Simulation summary

monoclinic LiTl₂Bi₃Se₆ (C2/m), under biaxial strain of -1.5% in the (010) plane; RPBE; computed minimum direct energy gap: 0.770 eV
monoclinic Cd₃HgZnSe₅ (Cm); HSE06; computed minimum direct energy gap: 1.235 eV
trigonal Ga₂NAs (P3m1); revTPSS; atomic volume: 16.7 Å^3/atom
hexagonal WReS₄ (P6̄m2); PW91; D(E) averaged from about 0.2 eV below to about 0.2 eV above E_F: 0.512 states/eV per atom; DOS spin polarization near E_F: 20.34 %; largest atomic spin magnetic moment: 0.442 μ_B
trigonal HgZn₂S₂Se (P3m1); r2SCAN+D3(BJ) (remark: doubtful: it includes the strain energy of another functional's geometry); formation energy: -0.70 eV/atom
Al3PBiSb (P3m1); SCAN; atomic volume: 27.0 Å^3/atom
orthorhombic Ta₂CN (Imm2), ordered Imm2 structure with 62% unlike-atom pairs; PBE; D(E) averaged from about 0.4 eV below to about 0.4 eV above E_F: 0.501 states/eV per atom
monoclinic Au₂AsPO₈ (C2), under biaxial strain of +1.5% in the (001) plane, other dimensions fixed; PBEsol+D3; computed minimum direct energy gap: 1.537 eV
tetragonal Bi₂RuCoO₆ (P4/mmm); r2SCAN; D(E) averaged from about 0.2 eV below to about 0.2 eV above E_F: 0.475 states/eV per atom; DOS spin polarization near E_F: -71.24 %; largest atomic spin magnetic moment: 2.385 μ_B
monoclinic Mg₃In₂N₄ (C2/c); PBE; In-site bond length averaged over the 4 nearest neighbours: 2.225 Å
Y2GeSiO7 (Cm), +0.75% uniaxial strain along [001]; PBE; conduction-band effective mass: 0.48 m₀
monoclinic CdZnV₂O₇ (C2), under biaxial strain of +2.25% in the (001) plane; PBE; computed minimum direct energy gap: 2.527 eV
orthorhombic FeCoNi₂B₂ (Fmm2), -1.2% uniaxial strain parallel to [010]; SevenNet-l3i5 (machine-learned potential); strain energy: 1.259 meV/atom; applied uniaxial stress (σ > 0 for tension): -3.841 GPa
hexagonal TaSnS₂Te₂ (P6̄m2); optB86b-vdW; D(E) averaged from about 0.2 eV below to about 0.2 eV above E_F: 0.572 states/eV per atom
monoclinic Cu₄InGa₃O₈ (C2/m); LDA; conduction-band effective mass: 0.49 m₀
orthorhombic Sn₂S₃Se (Pmc2₁), +1.2% uniaxial strain parallel to [010]; HSE06@PBE; computed minimum direct energy gap: 1.565 eV